Formula, Symmetry, Case, Method, Remark, Result
YSb3Se6, P21/m, -, r2SCAN+rVV10, -, volume 27.7 Å³ per atom
Ag3SbS4, No. 31, -, r2SCANh, -, calculated band gap 1.21 eV
B6P, R-3m, (10-10) surface, r2SCAN+rVV10, -, surface energy 3.67 J/m²
BaNi5Ge3, Cmcm, -, r²SCAN, -, elongation of the equilibrium shape 1.05; flatness of the equilibrium shape 1.08; share of the equilibrium shape on its main form of face 20 %; mean surface energy of the equilibrium shape 1.289 J/m²; formation energy of a 5 nm particle -0.239 eV per atom; sphericity of the equilibrium shape 0.95
CuRuO4, No. 65, -, r2SCAN+rVV10, -, bulk modulus 211 GPa
Na3Ge3Mo2O12, No. 230, -, r²SCAN, -, voltage for the loosest Na atom 2.76 V; volume that the loosest Na atom takes up 2.9 Å³; binding energy of the loosest Na atom 2.76 eV; change of the cell's net moment with one Na atom removed -1 μB
Hf2RhIn, No. 123, -, r²SCAN, -, energy of formation -0.53 eV per atom
CaCu16Cd7Si8S32, No. 8, -, HSE, -, density 4.10 g/cm³; energy above competing phases 3 meV/atom
TiGeO4, No. 65, Rh-on-Ti substitution, "the study of a defect (r2SCAN, against HSE06's band edges)", -, "defect's formation energy in mid-gap, under the growth that favours it 0.40 eV"
Ti5Re11, Pm-3m, -, r²SCAN, -, density 15.99 g/cm³; energy above competing phases -4 meV/atom; cohesive energy 7.04 eV/atom; states at Fermi level 0.31 per eV per atom
Ag2MgSiS4, No. 7, -, r²SCAN, -, volume 21.7 Å³ per atom
tetraphosphorus hexasulfide, No. 11, -, "derived from HSE06, and from the study of self-trapping (r2SCAN+rVV10, with the carrier's self-interaction removed), with any spin-orbit correction", -, "calculated band gap, with any spin-orbit shift, less the depth of the self-trapped hole's level 2.28 eV"
ScGaO3, No. 12, -, r2SCAN+rVV10, -, bulk modulus 163 GPa
ordered Cd0.2Zn0.8Te0.8Se0.2, No. 44, Bi-on-Zn substitution, the study of a defect in HSE06 (with r2SCAN+rVV10's lattice and size correction), -, "defect's donor level by HSE06, below the conduction-band bottom 0.50 eV; defect's acceptor level by HSE06, above the valence-band top 1.84 eV; defect's deepest level by HSE06, from the nearer band edge 0.50 eV"
RbHgI3, No. 14, -, HSE, -, calculated least direct gap 3.08 eV
Co16Si15As, No. 225, -, r²SCAN, -, largest atomic moment 0.98 μB; magnetisation 0.49 T; size of the spin polarisation at Fermi level 41 %; lead of parallel spins over the best other order 62 meV per magnetic atom
CuHg2GaS4, Cm, -, HSE, -, energy of formation -0.43 eV per atom
ordered MgSe0.875S0.125, No. 216, -, r²SCAN, -, net moment 0.00 μB per atom
OsGa31Sb8As24, No. 8, -, r2SCAN+rVV10, -, volume 23.9 Å³ per atom
MnFe4Al3, No. 123, -, r²SCAN, the magnetic order is undecided, net moment 0.50 μB per atom
Nd4Zr3TiO14, R-3m, -, r²SCAN, -, energy of formation -3.70 eV per atom
magnesium germanium diarsenide, No. 122, -, evGW0 from r2SCAN, -, least direct gap by evGW0 1.78 eV
Ti2MoIr(331) surface, No. 225, -, r²SCAN, -, surface energy 2.85 J/m²
quadruple perovskite TmCu3Mn4O12, Im-3, -, r²SCAN, -, energy of formation -1.93 eV per atom
Tl2GeO3, No. 36, -, HSE, -, calculated least direct gap 3.57 eV
CsYGeS4, No. 4, -, r²SCAN, -, energy of formation -1.49 eV per atom
MgTiN2, No. 166, -, HSE, -, energy of formation -1.45 eV per atom
Sr4Cu2O7, No. 14, -, r2SCAN+U, -, energy of formation -2.22 eV per atom
Al5Sb3Te3, No. 8, -, r2SCAN+rVV10, -, density 4.38 g/cm³; energy above competing phases 14 meV/atom; cohesive energy 3.50 eV/atom
Tl2Cu2SnS4, No. 72, -, GGA-PBEsol, -, bulk modulus 39 GPa
Y2ScNi, No. 62, -, GGA-PBEsol, -, volume 23.3 Å³ per atom
PdTlAs, C2/m, (001) surface, "RPA, on RPBE's structures", -, adsorption energy of OH in the RPA 0.43 eV; adsorption energy of O in the RPA 0.91 eV; adsorption energy of O less that of OH in the RPA 0.48 eV